Computed values

| compound | system | method | remark | segregation energy from a substitutional site in bulk Ru (negative if bound) (most stable site) [eV] |
|---|---|---|---|---|
| Zn at the symmetric [1-100] tilt grain boundary with (11-21) boundary plane in hcp Ru | solute coverage of one atom per 0.84 nm² | DFT-PBEsol | the same calculation in r2SCAN missed its lab check | -0.62 |